With HSE06, we obtain for AgSeO3 (C2/m, No. 12) a largest absolute integrated magnetization in any Ag atomic sphere of 0.47 Bohr magnetons and a largest absolute integrated magnetization in any O atomic sphere of 0.17 Bohr magnetons.
With r²SCAN, we obtain for La6CoSn2 (Fm-3m) a free-carrier plasma energy without interband screening of 2.74 eV, an energy of the lowest plasmon mode of 9.58 eV, a plasmonic quality factor −ε1/ε2 at 633 nm of 0.01, an αs (opaque sample) of 44 %, a T_lum (film thickness 10 nm) of 30 % and an absorptive part ε2 of the interband dielectric function averaged from 800 to 2500 nm of 38.
With r²SCAN, we obtain for Sc2Pt2Zn (Immm) an absorptive part ε2 of the interband dielectric function averaged from 800 to 2500 nm of 28.
Calculations on C12H12CoN8O2 (P21/c, No. 14) with r2SCAN+rVV10 yield a hole effective mass along c of 1.9 m_0 and an effective hole mass parallel to b of 4.0 m_0.
With r²SCAN, we obtain for TiZn2Al (P4/mmm, No. 123) a g(EF) of 0.35 per eV per atom.
Calculations on TiNi4Cu (F-43m, No. 216) with r²SCAN yield a ⟨q_Bader⟩(Ti) of 1.54 e, a ⟨q_Bader⟩(Ni) of -0.37 e and a ⟨q_Bader⟩(Cu) of -0.06 e.
With r²SCAN, we obtain for Ti8Zn2C3N3 (P-3m1) a ρλ figure of merit along the worst transport axis of 71.2 ×10⁻¹⁶ Ω m².
Calculations on CoNi (Pmma, No. 51) with r²SCAN yield a Vzz at the Co nucleus of 0.16 ×10²¹ V/m², an EFG asymmetry parameter η at the Co site of 0.61, a Co quadrupolar coupling constant CQ (absolute value) of 1.65 MHz, a max. NQR freq. (Co) of 0.340 MHz, a Vzz at the Ni nucleus of 0.49 ×10²¹ V/m² and an EFG asymmetry parameter η at the Ni site of 0.36.